Calculated properties

We ran DFT-HSE06 on the point defect Zr_Zn in ZnCu2SiS4 [Pmn21, no. 31] (1/4 substitution) and found that its computed largest eigenvalue gap in the neighborhood of the Fermi level is 1.967 eV and its computed gap between the highest occupied and lowest unoccupied levels is 0.624 eV. Experimentally, undoped ZnCu2SiS4 (orthorhombic, wurtzite-derived, Pmn21) has a band gap of 3.04 eV.
We ran DFT-PBEsol on the neutral point defect V_Ti in WTiP2 [P-3m1, no. 164] (36-atom supercell, referenced to the pure elements) and found that its E_f is 3.64 eV.
When the neutral point defect Te_Mo (site 2 of 3) in MnMo6Te6 [C2/m, no. 12] (26-atom supercell, referenced to the pure elements) is calculated with r²SCAN+rVV10 (remark: not the ground state), the E_f is 2.73 eV.
When NiIrO4 [P2/c, no. 13] is calculated with DFT (LDA), the electronic DOS in a window of about ±0.4 eV centered on the Fermi energy is 0.793 states/eV per atom, the spin polarization ratio near the Fermi energy is 0.32 % and the maximum atom-resolved spin moment is 0.176 μB.
When Hf2Ge3SiN8 [Cm] is calculated with DFT-HSE06, the computed largest eigenvalue gap in the neighborhood of the Fermi level is 2.410 eV and the computed gap between the highest occupied and lowest unoccupied levels is 2.410 eV.
We ran DFT-r2SCAN on the (100) face of CoAg2Ba2O2Se2 [I4/mmm, no. 139] (8.1 Å thick film) (remark: doubtful: the cell isn't fully relaxed) and found that its γ_surf is 0.87 J/m^2.
When the point defect Cl_F (5-fold site) in TlFr4F5 [I4, no. 79] (1/15 substitution) is calculated with OFR2 (remark: doubtful: it includes the strain energy of another functional's geometry), the substitution energy is 1.65 eV.
When the (100) face of AgAu3 [I4/mmm, no. 139] (8.1 Å thick film) is calculated with DFT-r2SCAN, the γ_surf is 1.06 J/m^2.